DFT results

GGA-PBEsol run on Al3GaN4 (P-43m, cubic) finished: crystal density = 4.011 g/cm^3, nearest-neighbor distance averaged over all atoms = 1.902 angstrom, cell length a = 4.407 angstrom, average bond length from Ga to its 4 closest atoms = 1.948 angstrom, average bond length from Al to its 4 closest atoms = 1.895 angstrom
GGA-PBE run on GeSn(0001) (R-3m, rhombohedral), slab thickness 7.1 Å, H-passivated (remark: doubtful: it includes the strain energy of another functional's geometry) finished: surface formation energy with respect to the bulk and H2 molecules = 0.342 J m⁻²
MACE-MPA-0 (machine-learned potential) run on HfO6Sr2Ti (I4/m, tetragonal), neutral Sr vacancy, 30-atom simulation cell, with respect to the elemental phases finished: E_f = 8.0 eV
PBE+D3(BJ) run on H2Mg4O5 (P-3m1, trigonal), two-dimensional crystal, 1-layer finished: height difference Δz between the highest and lowest atoms = 11.33 angstrom, cell length a = 3.020 angstrom
rev-vdW-DF2 run on PtSTe (P-3m1, trigonal), Sb replacing Te, site fraction 1/8 finished: energy of substitution = 0.1 eV
HSE06@PBE run on SiGeO4 (P-421m), (100) surface, 8.7 Å film finished: electron affinity = 5.2 eV
GGA-PBE run on orthorhombic CaCl2 (Pnnm), (010) surface, 6.5 Å film finished: electron affinity = 2.5 eV
PET-OMat-S (machine-learned potential) run on AlInN6Y4 (P3m1, trigonal), neutral In antisite on the Y site (site 4 of 4), 36-atom simulation cell, with respect to the elemental phases finished: E_f = 3.9 eV